{"compound": "Ta(110) on RuO2(110) (rutile structure)", "method": "r2SCAN+rVV10", "remark": "this method failed its lab check", "work of separation W_sep [J/m2]": 4.85, "work of adhesion (limited to the metal's work of cohesion) [J/m2]": 4.85, "contact angle (CA) [degrees]": 46}
{"compound": "CuAu(101) on ZrO2(210) (polar orthorhombic hafnia structure)", "method": "r2SCAN+rVV10 with HSE06 band edges", "n-type Schottky barrier [eV]": 2.50}
{"compound": "H_i at the Er3Si5(0001)/Si(111) interface", "system": "0.65×10¹⁴/cm²", "method": "DFT (r2SCAN)", "remark": "an idealized interface; this method failed its lab check", "dopant segregation energy (interface minus Si bulk) [eV]": -2.56, "energy to transfer the dopant from the Er3Si5 interior to the interface [eV]": -0.63, "dopant-induced shift of the electron Schottky barrier [eV]": 0.00}
{"compound": "TaP(001) contact on triclinic HfZrO4(001) [baddeleyite (001)]", "method": "r2SCAN+rVV10 with HSE06 band edges", "remark": "this method failed a lab check: a barrier's change between two metals on one substrate", "n-type Schottky barrier [eV]": 1.60, "p-type Schottky barrier [eV]": 3.76}